Computed values

Q: What does r2SCAN+rVV10 give for Re5 adsorbed on single-layer 1T-HfS2 (remark: this method missed its lab check; reactions weren't searched for, so a lower one may exist)?
A: The energy of the surface-bond-breaking configuration relative to the lowest-energy intact configuration is -3.01 eV.

Q: What does r2SCAN+rVV10 give for a 6-atom Ni cluster on the bare, p(2×2)-reconstructed Si(100) surface with buckled dimers (lowest-energy 3D or upright configuration) (remark: an atom lies within the surface; the lowest form lies wholly beneath the top layer; the heaped form may be barely stable, or a saddle)?
A: The d_min(Ni-Ni) in the cluster is 2.35 Å, the minimum distance to surface Si atoms is 2.16 Å, the sum of the Hirshfeld spin moments of the cluster atoms is 0.9 μB and the adhesion energy of the cluster to the support, without cluster relaxation energy (positive = attractive) is 17.24 eV.

Task: estimate the ωB97X-D3(BJ) result for the reactant complex of the gas-phase ligand exchange WCl5 + Ga(CH3)3 → W(CH3)Cl4 + Ga(CH3)2Cl (doublet).
Answer: W–Cl separation for the bond that undergoes scission in the reaction 2.33 Å, W–Cl Mayer BO (bond cleaved in the reaction) 0.94, Ga–C separation for the bond that undergoes scission in the reaction 1.99 Å, Ga–C Mayer BO (bond cleaved in the reaction) 1.00, d(W–C) for the bond formed by the reaction 3.87 Å and W-C MBO (bond formed on reaction) 0.04

Q: What does r²SCAN give for an O atom (bonded to 1 Ga and 2 Zn; to 1 Ga and 3 Zn without the defect; 3.74 Å from the defect) at interstitial H (charge -1; as a hydroxyl; nearest metals Zn at 2.4 Å, Ga at 2.5 Å, Ga at 2.6 Å, Zn at 2.7 Å and Ga at 3.0 Å) in amorphous gallium-zinc oxide (1:1 Ga:Zn) (remark: such values missed their lab check; a learned potential made the glass; metals trap two of the electrons; includes a lasting rearrangement of the glass)?
A: The ¹⁷O C_Q is 4.58 MHz and the asymmetry parameter of the nuclear quadrupole interaction is 0.41.

Q: What does RPBE//r2SCAN+rVV10 give for the ligand transfer Cl* + CH3COOH → CH3COO* + HCl, which hands CH3COO to a top Ni atom (originally bonded to 5 Cl) on NiCl2 (10-14) (simulation cell with a 1.44 nm² cross-section parallel to the surface) (remark: not checked against measurements)?
A: The pre-reaction adsorption energy, negative for a bound state is -0.34 eV, the reaction energy from the separated reactants to the separated products is 0.63 eV, the ΔE from separated reactants to adsorbed products, prior to desorption is 1.00 eV and the E_des of the gaseous product is -0.37 eV.

Task: estimate the transition-state theory on r2SCAN+rVV10 result for Cu adatom on graphene, biaxial tensile strain ε = 1.5%, single-adatom limit (remark: this method missed its lab check on barriers; only a scale, as the barrier is under 3 kT).
Answer: k_hop per path along the easiest direction (T = 25 °C) 8.7e+11 s⁻¹, k_hop per path along the easiest direction (T = 100 °C) 9.1e+11 s⁻¹, k_hop per path along the easiest direction (T = 250 °C) 9.6e+11 s⁻¹ and k_hop per path along the easiest direction (T = 400 °C) 9.9e+11 s⁻¹

Task: estimate the GGA-PBEsol result for the band of the antisymmetric Si-O stretch of O bonded to Ga and Si (mixed with the Ga-O stretch of O bonded to Ga and Si; one mode per cell) at the reacting site after the step O-H* + O-SiH3* → (O)2SiH2* + H2 (earlier: SiH3(NiPr2) binds at O-H and loses NiPr2 as HNiPr2) on a-InGaZnO4 surface at a coverage of 6.9 OH/nm² (cell covering 1.2 square nanometres) (remark: such values missed their lab check in r2SCAN+rVV10; one small patch, and a learned potential made the glass; the product may have lower forms).
Answer: harmonic wavenumber 948 1/cm

Q: What does GGA-PBEsol give for an O adatom on Nb(110) (remark: the same calculation in r2SCAN+rVV10 missed its lab check on barriers)?
A: The hopping diffusion barrier E_hop along the lowest-barrier direction is 0.581 eV.

Task: estimate the r²SCAN result for the magnesium–beryllium complex (Mg_In–Be_In) in ZB indium phosphide (charge 0, Cs symmetry, local vibrational mode: the 3rd highest of 11 found about its light atoms) (remark: the defect has a further local mode, which wasn't calculated; further local modes may be missing).
Answer: harmonic wavenumber 398 1/cm, harmonic frequency calculated in the 64-atom host supercell with one k-point 396 1/cm and vibrational frequency in the harmonic approximation with magnesium-26 rather than magnesium-24 in the defect center 390 1/cm

Q: What does PBE0-D3(BJ)//ωB97X-D3(BJ) give for the gas-phase dissociation BMe2(dmp) → BMe2 + dmp (dmp: 3-dimethylaminopropyl) (remark: not checked against measurements)?
A: The bond strength (BDE, 0 K) is 4.73 eV.

Q: What does rev-vdW-DF2 give for SiH3Cl* dissociation into SiH2Cl* and H* on the Si-terminated (112) surface of tetragonal MoSi2 with 5.6 preadsorbed I atoms per nm² (1.24 nm² of surface per periodic cell) (remark: this method missed its lab check on clean surfaces' barriers; the surface itself rearranges; the layer rearranges into a higher form than its reference, and a lower one may exist; the search may have missed a lower arrangement of the layer; it binds differently on the clean surface)?
A: The coverage-induced shift of the transition-state energy from its clean-surface value, both relative to the gas phase is 1.01 eV.

Q: What does r2SCAN+rVV10 give for polar orthorhombic (Pca21) Hf0.5Zr0.5O2 with Lu on 6.25% of the cation sites and compensating vacancies on 1.56% of the O sites (+2% biaxially strained (001) film, disorder represented by a single Hf15Zr15Lu2O63 SQS, concerted polarization flip via Pbcm as the oxygens pass between cations from one side of their plane to the other) (remark: not checked against measurements)?
A: The ferroelectric switching barrier is 155.0 meV per formula unit, the energy of the switched state relative to the initial state, with the dopant sites unchanged is 3.7 meV per formula unit and the spontaneous polarisation along c, taken as half the switched charge is 68.8 μC/cm².

Q: What does HSE06 give for interstitial O near the interface of amorphous HfO2 on amorphous Al2O3 (0.9 Å into the amorphous HfO2 from interface 1, bonded to 1 Hf + 1 O at charge +2, bonded to 2 Al + 1 Hf at charge -2) (remark: one site in one model; shallow levels aren't counted; includes a wider rearrangement of the stack; its depth differs with its charge)?
A: The equilibrium trap charge state with E_F at E_v of a-HfO2 is 2 e and the equilibrium defect charge in the n-type limit, E_F = E_C of amorphous HfO2 is -2 e.

Task: estimate the r2SCAN+rVV10 result for a single Ag adatom on monolayer h-BN under 1.5% of biaxial tension.
Answer: shortest distance to an N atom at the most stable adsorption site 2.69 Å, vertical adatom height in the most favourable adsorption site, referenced to the clean surface's outermost atom 2.68 Å, net Bader charge at the lowest-energy adsorption site 0.00 e and unsigned Hirshfeld spin moment of the adatom in its ground-state adsorption site 0.84 μB

Q: What does HSE06-D3(BJ)//r2SCAN+rVV10 give for the ligand transfer F* + HCl → Cl* + HF, which hands Cl to a top Y atom (originally bonded to 8 F) on YF3(010) (1.66 nm² cell) (remark: not checked against measurements)?
A: The pre-reaction adsorption energy, negative for a bound state is -0.47 eV, the reaction energy from the separated reactants to the separated products is 0.00 eV, the ΔE from separated reactants to adsorbed products, prior to desorption is -0.35 eV and the E_des of the gaseous product is 0.35 eV.

Task: estimate the harmonic transition-state theory on r2SCAN+rVV10//rev-vdW-DF2 result for the reaction Rh(cod)(Cp)* → Rh(cyclo[CCHCHCHCH])(cod)* + H* on Rh(111) precovered with 7.6 O per nm² (1.57 nm² cell, cod: 1,5-cyclooctadiene) (remark: the same calculation in rev-vdW-DF2 missed its lab check on clean surfaces' barriers; the layer rearranges into a higher form than its reference, and a lower one may exist; the layer has a lower arrangement that the search missed; the search may have missed a lower arrangement of the layer; the slab's lower magnetic state isn't used; may be too fast, as any rise to the separated fragments isn't counted).
Answer: log10 k_fwd (s⁻¹) at 200 °C 8.6, log10 k_fwd (s⁻¹) at 300 °C 9.4 and log10 k_fwd (s⁻¹) at 400 °C 9.9

Task: estimate the r2SCAN+rVV10 result for the etch step (*O)3SiF + H2O(g) → (*O)2SiF(OH) + *OH (H2O breaking the Si-O back bond) on non-crystalline SiO2 with free OH at an areal density of 1.4 nm⁻² (Si center, neighbors before reaction F (1.58 Å), O (1.63 Å), O (1.63 Å) and O (1.65 Å), scission of the 1.65 Å bond, 1.45 nm² cell) (remark: one patch of a glass that a learned potential made; one site of one small amorphous model; the surface is metastable, as it has a lower form).
Answer: dipole change Δμ per cell along the outward surface normal (adsorbed-product state minus starting surface) 0.06 e Å

Task: estimate the rev-vdW-DF2 result for the reaction Mo(PhMe)2(g) + 20/3 (CH3)2NNH2(g) → Mo(s) + 20/3 CH3NCH2(g) + 20/3 HCN(g) + 22/3 CH4(g) (remark: this method missed its lab check, putting depositions too far uphill).
Answer: electronic energy of reaction 4.38 eV, reaction Gibbs energy at 200 °C with all gaseous species at partial pressures of 1 bar -7.25 eV, reaction Gibbs energy at 300 °C with all gaseous species at partial pressures of 1 bar -9.36 eV and reaction Gibbs energy at 400 °C with all gaseous species at partial pressures of 1 bar -11.46 eV

Q: What does G0W0@ωB97X-D3(BJ)//ωB97X-D3(BJ) give for gaseous ZnClBr (name: bromochlorozinc)?
A: The binding energy of the occupied level numbered 1 from the HOMO, degenerate sets counted once is 11.2 eV.

Task: estimate the HSE06 result for O vacancy in amorphous In–W–O with a cation ratio In:W of 14:1 (averaged over 3 O sites, each coordinated by 1 In) (remark: a learned potential made the glass; not checked against measurements).
Answer: lowest single-hop vacancy migration barrier, charge +2 0.72 eV

Q: What does r²SCAN give for aluminum arsenide (space group F-43m, #216) (stretched equally in all directions within (111), thickness unconstrained)?
A: The change in volume when biaxially strained by 0.8% is 1.2 %, the change in volume when biaxially strained by 2% is 3.1 %, the change in volume when biaxially strained by 4% is 6.2 %, the change in volume when biaxially strained by 6% is 9.5 %, the change in volume when biaxially strained by 8% is 12.8 % and the change in volume when biaxially strained by 10% is 16.3 %.

Q: What does optB88-vdW//rev-vdW-DF2 give for CH3CHOH on CH2CHCHCH2-precovered Ru(0001) (2.0 CH2CHCHCH2/nm²) (1.02 nm² of surface per periodic cell) (remark: the same calculation in rev-vdW-DF2 missed its lab check on clean surfaces)?
A: The formation energy w.r.t. CH4(g) + H2O(g) + H2(g) is 1.33 eV and the change in adsorption energy relative to the clean surface (positive = weaker binding) is 0.08 eV.

Task: estimate the optB88-vdW on rev-vdW-DF2 geometries result for an ordered monolayer of the phosphonic acid C11H25O4P (R-PO(OH)2 → RPO3H* + ½ H2, R = 11-hydroxyundecyl) on clean TiN(100) (grafting density 3.2 molecules/nm², 2 per simulation cell) (remark: not checked against measurements).
Answer: ΔE_rxn per molecule (vs uncoated surface + gas, negative if favourable) -4.46 eV

Q: What does PBEsol ΔSCF on r2SCAN geometries give for Mo on Ga's site in zinc-blende GaAs (space group F-43m) (charge -1, atom: As with 1 Mo at 2.44 Å and 3 Ga at 2.45 Å, 2.4 Å from the defect) (remark: such values missed their lab check; one k-point can split like atoms by about 0.3 eV)?
A: The ΔE_B(As 3d) relative to the perfect crystal is -0.54 eV.

Task: estimate the HSE06 result for a selenium-on-zinc antisite (Se_Zn) in zinc-blende ZnSe (μ_tot(q = 0) = 0 μB, μ_tot(q = -1) = 1 μB).
Answer: acceptor ionization energy (0/-) 1.89 eV and transition level ε(0/-) measured down from the CBM 0.53 eV

Task: estimate the r2SCAN on HSE06 geometries result for Li on Ga's site next to a vacancy of N in wurtzite GaN (space group P63mc) (charge 0, spin 1/2, about Cs symmetry, nucleus: Ga with 4 N at 1.94 to 1.97 Å, 3.08 Å from the atom with the most spin, mean of 2 alike) (remark: this charge is never the stable one).
Answer: ⁶⁹Ga quadrupole coupling constant 7.86 MHz and spin-up minus spin-down electron count in the atom's Voronoi cell 0.004 electrons

Task: estimate the rev-vdW-DF2 result for cyclo-CCH(O)CHCHCH_ads at the Cu(111) surface (remark: this method missed its lab check).
Answer: formation energy w.r.t. H2O(g) + CH4(g) + H2(g) 7.45 eV

Task: estimate the HSE06 result for an O atom (bonded to 2 Si at 1.60 to 1.65 Å with an angle of 154°; 2.5 Å from the defect's centre; at the Si/SiO2 interface at the channel's upper face) at interstitial H (charge +1; 0.9 Å into the Si from the Si/SiO2 interface at the channel's upper face) in a stack of Si(001)/SiO2/HfO2 stack (remark: one small model of the interface).
Answer: ground-state intrinsic atomic orbital (IAO) charge on the oxygen atom -0.90 e

Q: What does RPBE//rev-vdW-DF2 give for cleavage of hydrogen from surface-bound CH3NH, with CH2NH and H both staying adsorbed, on NiAl(100) terminated by aluminum (remark: not checked against measurements)?
A: The reaction energy with each species adsorbed separately is 0.00 eV.

Q: What does HSE06 give for C interstitial near the polar-face interfaces of SiO2 on 4H-SiC, model 3 (3.6 Å into the 4H-SiC from interface 2, the C face, (000-1), of 4H-SiC against SiO2, bonded to 1 C + 3 Si at charge +2, bonded to 1 C + 3 Si at charge -2) (remark: one site in one model; includes a wider rearrangement of the stack; not converged with the cell's size; its depth differs with its charge; this method missed its lab check)?
A: The E(-1/-2) − E_V in terms of the 4H-SiC valence band edge is 2.48 eV, the ε(-1/-2) relative to the conduction band minimum of 4H-SiC, measured downward is 0.66 eV, the E_t − E_v (-1/-2), a-SiO2 is 5.17 eV and the CTL (-1/-2) depth below the a-SiO2 CBM is 2.31 eV.

Q: What does GGA-PBEsol give for the band of the Si-Cl stretch of Cl bonded to Si (one mode per cell) at the reacting site before the step Cl* + H* → HCl(g) (at neighbouring atoms of two dimers in one row (Si-Cl and Si-H)) on otherwise clean Si0.25Ge0.75(001)-2×1 (cell covering 2.5 square nanometres) (remark: not checked against measurements)?
A: The IR band intensity per simulation cell (electric field along the surface normal) is 24 km/mol.

Q: What does LAK on r2SCAN geometries give for an O atom (bonded to 1 In, 2 Ga and 1 Zn; 3.04 Å from the defect) at an O vacancy with one H 2.8 Å away (charge -1; as H on metal; the missing O was bonded to 4 In; the metals nearest to the vacant site are In at 1.7 Å, In at 2.0 Å, In at 2.2 Å, In at 2.4 Å and Ga at 3.4 Å) in amorphous 3:2:1 indium-gallium-zinc oxide (remark: such values missed their lab check; a learned potential made the glass; it may ionize in a larger cell; metals trap two of the electrons, and in HSE06 such forms are almost never as stable as charge +1)?
A: The ¹⁷O C_Q is -2.77 MHz.